When ordered RuGe0.25Si0.75 [R3, #146] is calculated with r2SCAN, the formation energy is -0.6 eV/atom.

We ran PBE on NbWO5 [Pmmm, #47] (remark: doubtful) and found that its mean density of states in a window of roughly ±0.4 eV centred on EF is 0.322 states/eV per atom.

We ran MACE-MPA-0 (machine-learned potential) on Mg2Ni3P [R-3m, #166] (+0.5% uniaxial strain along [0001]) and found that its mean atomic volume is 13 Å3/atom.

We ran AM05 on Ta2S5 [Cmmm] (at 3 GPa) and found that its mean density of states in a window of roughly ±0.2 eV centred on EF is 0.528 states/eV per atom.